First-principles data

Q: What does PBEsol give for the (111) surface plane of cubic Rh (Fm3̄m, No. 225) (film 6.5 angstroms in thickness)?
A: The surface energy is 2.43 J/m².

Task: estimate the PET-OMAD-S (machine-learned potential) result for the (101̄0) surface plane of wurtzite BP (film 8.3 angstroms in thickness).
Answer: surface energy 1.74 J/m²

Q: What does PBE give for the (001) surface plane of orthorhombic RuIr (Pmmn, No. 59) (film 19.0 angstroms in thickness)?
A: The surface energy is 3.50 J/m².

Task: estimate the PBEsol result for the (11-20) surface of WAlN2 (P3m1) (5.9 Å film).
Answer: surface energy 1.52 J/m²

Q: What does PET-OMat-S (machine-learned potential) give for the (001) surface plane of rocksalt NiO (film 6.3 angstroms in thickness) (remark: not the ground state)?
A: The surface energy is 0.93 J/m².

Q: What does LDA give for the (110) surface plane of cubic ZrN (film 9.7 angstroms in thickness) (remark: doubtful: it includes the strain energy of another functional's geometry)?
A: The surface energy is 3.04 J/m².

Q: What does PBEsol give for the (110) surface plane of B1 ScS (film 14.6 angstroms in thickness)?
A: The surface energy is 1.14 J/m².

Task: estimate the r2SCAN result for the (010) surface plane of orthorhombic BiSeI (Pnma, No. 62) (film 8.4 angstroms in thickness) (remark: doubtful: it includes the strain energy of another functional's geometry).
Answer: surface energy 0.23 J/m²

Task: estimate the PBEsol result for the (112̄0) surface plane of rhombohedral SiC₃ (R3m, No. 160) (film 7.1 angstroms in thickness).
Answer: surface energy 2.28 J/m²

Task: estimate the PBEsol result for the (010) surface plane of orthorhombic NbW (Cmme, No. 67) (film 6.9 angstroms in thickness) (remark: doubtful: it includes the strain energy of another functional's geometry).
Answer: surface energy 3.06 J/m²

Q: What does PBE give for the (112̄0) surface plane of trigonal InAl₃P₄ (P3m1, No. 156) (film 9.9 angstroms in thickness)?
A: The surface energy is 0.68 J/m².

Task: estimate the MEAM (force field) result for the (001) surface plane of orthorhombic NiAl₂ (Immm, No. 71) (film 8.0 angstroms in thickness).
Answer: surface energy 1.12 J/m²

Q: What does PBE give for the (010) surface plane of orthorhombic Hf₄CN (Cmmm, No. 65) (film 3.8 angstroms in thickness) (remark: doubtful: it includes the strain energy of another functional's geometry)?
A: The surface energy is 2.14 J/m².

Task: estimate the PET-MAD-S 1.6 (machine-learned potential) result for the (100) surface of PbCd4Se5 (Imm2) (8.9 Å film).
Answer: surface energy 0.30 J/m²

Task: estimate the LDA result for the (001) surface plane of cubic CoGe (film 13.9 angstroms in thickness) (remark: doubtful: it includes the strain energy of another functional's geometry).
Answer: surface energy 1.77 J/m²

Task: estimate the PET-OMat-S (machine-learned potential) result for the (101̄0) surface plane of rhombohedral CoAl (R3̄m, No. 166) (film 4.6 angstroms in thickness).
Answer: surface energy 1.57 J/m²

Task: estimate the PBEsol result for the (110) surface plane of tetragonal BaMnAu₂ (P4/mmm, No. 123) (film 4.9 angstroms in thickness).
Answer: surface energy 0.50 J/m²

Task: estimate the EAM (force field) result for the (0001) surface plane of hexagonal Mg₃Au (P6₃/mmc, No. 194) (film 8.6 angstroms in thickness).
Answer: surface energy 0.34 J/m²

Task: estimate the PET-MAD-S 1.6 (machine-learned potential) result for the (010) surface plane of orthorhombic SrCaH₄ (Pmc2₁, No. 26) (film 20.8 angstroms in thickness).
Answer: surface energy 0.66 J/m²

Task: estimate the BLYP result for the (010) surface of monoclinic KO3Cl (P21/m) (8.4 Å film) (remark: doubtful: it includes the strain energy of another functional's geometry).
Answer: surface energy 0.13 J/m²

Task: estimate the PET-OMat-S (machine-learned potential) result for the (112̄0) surface plane of trigonal In₃As₂Sb (P3m1, No. 156) (film 4.4 angstroms in thickness).
Answer: surface energy 0.32 J/m²

Task: estimate the PBE result for the (112̄0) surface plane of rhombohedral ScAgS₂ (R3m, No. 160) (film 3.7 angstroms in thickness) (remark: doubtful: it includes the strain energy of another functional's geometry).
Answer: surface energy 0.34 J/m²

Q: What does MACE-MPA-0 (machine-learned potential) give for the (010) surface of Ga3As2Sb (Imm2) (18.6 Å film)?
A: The surface energy is 0.56 J/m².

Task: estimate the LDA result for the (010) surface plane of monoclinic In₂GaAl₂As₅ (Cm, No. 8) (film 6.2 angstroms in thickness) (remark: doubtful: it includes the strain energy of another functional's geometry).
Answer: surface energy 0.83 J/m²